r²SCAN gives CuIn2 (space group Fm-3m) a ΔHf of -0.1 eV atom⁻¹.

r²SCAN gives Ge1 S1 Se1 (space group P1, No. 1) (remark: doubtful: it includes the strain energy of another functional's geometry) a ΔHf of -0.3 eV atom⁻¹.

PET-OMAD-S (machine-learned potential) predicts that Ga1 Hf1 Hg1 (space group P-6m2, No. 187) has a ΔHf of -0.2 eV atom⁻¹.

PBE gives Co2 Mo3 Ru1 Si3 (space group P3m1, No. 156) a ΔHf of -0.1 eV atom⁻¹.

LDA gives Co2 Li3 Ni1 O6 (space group C2/m, No. 12) (remark: doubtful: it includes the strain energy of another functional's geometry) a ΔHf of -1.8 eV atom⁻¹.

RPBE predicts that ordered NiGe0.5Si0.5 (space group Pmn21, No. 31) (remark: doubtful: it includes the strain energy of another functional's geometry) has a ΔHf of -0.4 eV atom⁻¹.

PBEsol predicts that Co2 Pd3 Si10 (space group I4/mmm, No. 139) has a ΔHf of -0.4 eV atom⁻¹.

SCAN predicts that Al2 Ba1 O6 Ti1 (space group P4/mmm, No. 123) (remark: doubtful: it includes the strain energy of another functional's geometry) has a ΔHf of -2.9 eV atom⁻¹.